Simulation summary

Formula	Space group	System	observed	Method	Remark	Result
As4 Ga4 In1 Sb1	Imm2, #44	-	-	PET-MAD-S 1.6 (machine-learned potential)	-	formation energy -0.4 eV per atom
KMgAs	P4/nmm	-	-	PBEsol	-	volume 26 Å³ per atom
Br3 Cs1 In1	Imm2, #44	-	-	PBEsol	-	shear modulus (Hill average) 2.91 GPa; Young's modulus (Hill average) 7.59 GPa; Poisson's ratio (Hill average) 0.303; longitudinal speed of sound in a polycrystal 1.660 km/s; transverse speed of sound in a polycrystal 0.882 km/s
K2NaH2F	Cm	-2.4% biaxial strain in the (001) plane	-	r2SCAN+D3(BJ)	-	mean electronic relative permittivity 2.434; long-wavelength refractive index (mean over directions) 1.560
Hf1 O8 Ti1 Zr2	P4̄2m, #111	-1% biaxial strain in the (100) plane	-	r2SCAN	-	lattice constant c 5.012 Å; density 6.933 g/cm³; mean distance to the nearest neighbour 1.985 Å; shortest distance from Zr to its first shell of neighbours 2.083 Å; longest distance from Zr to its first shell of neighbours 2.336 Å; strain normal to the (100) plane 0.799 %
Al2 Cd2 S2 Se3	P3̄m1, #164	on the lattice of Mg2Al2S2Se3	-	r2SCAN+D3(BJ)	-	calculated smallest direct gap 1.506 eV
Ge4 Pb1 Sn1	Imm2, #44	+6.75% shear strain between [010] and [100]	-	r2SCAN	without LO-TO splitting	highest zone-center phonon 271 cm⁻¹
Cu1 In1 Mg2 Se4	I4̄2m, #121	on the lattice of Mg2CuGaSe4	-	DSH	-	calculated band gap 2.7 eV
geikielite (MgTiO3)	R-3	+3% biaxial strain in the (11-20) plane	unstrained MgTiO3 (geikielite (hexagonal), R-3): refractive index = 2.19 (mean index)	PBEsol	-	lowest optical phonon at the zone centre (negative if imaginary) 202.3 cm⁻¹; mean electronic relative permittivity 4.729; long-wavelength refractive index (mean over directions) 2.175
ordered W₀.₃₇₅Mo₀.₆₂₅	Fmmm, #69	-	-	r2SCAN+SOC	-	density of states within about 0.2 eV of the Fermi level 0.505 states/eV per atom
Al1 Li2 O4 Y1	I4̄2m, #121	-	-	G0W0+BSE	-	binding energy of the lowest direct exciton 0.822 eV; refractive index at 589 nm with excitons 1.967
Sr2RuGaO6	Fm-3m	-	-	HSE06	not the ground state	electron effective mass 1.12 electron masses
FeScF6	R-3	-	-	r2SCAN+rVV10	-	magnetic moment 0.6 μB per atom
Cu1 Sc3 Si2 Y3	P6̄2m, #189	-	-	HSE12	-	calculated band gap 0.0 eV
Ag5 Al1	P4/mmm, #123	at 1.5 GPa	-	PBEsol	-	density of states within about 0.2 eV of the Fermi level 0.284 states/eV per atom
BeCdSn2SbAs3	Cm	-3.6% biaxial strain in the (001) plane	-	SG4	without LO-TO splitting	highest zone-center phonon 524 cm⁻¹
AgAlSe2	P-4m2	-1.5% biaxial strain in the (001) plane	-	PBEsol	-	energy relative to the unstrained cell 2.111 meV/atom; mean in-plane stress, positive in tension -0.929 GPa
Cu2 Ni1 Pt1	P4/mmm, #123	-	-	PBEsol	without LO-TO splitting	highest zone-center phonon 253 cm⁻¹
P1 Pt1 Y1	P6̄m2, #187	-	-	PBEsol	-	lowest optical phonon at the zone centre (negative if imaginary) 64.92 cm⁻¹
Bi2 Hf1 Ru2 Zr1	P4̄m2, #115	-	-	PET-OMAD-S (machine-learned potential)	-	formation energy -0.3 eV per atom
Ba1 Co1 La1 Se4	I4mm, #107	-	-	HSE06	-	formation energy -1.4 eV per atom
Ba1 Mg2 Sb2	P3̄m1, #164	-	-	HSE06	-	calculated smallest direct gap 2.125 eV
Mg2ZnC3N6	C2/m	at 16 GPa	-	HSE06+BSE	-	binding energy of the lowest direct exciton 0.766 eV; energy of the lowest bright exciton 4.315 eV; refractive index at 589 nm with excitons 2.020
Cd6 Se1 Te5	Cm, #8	-	-	evGW0@r2SCAN	-	calculated band gap 1.4 eV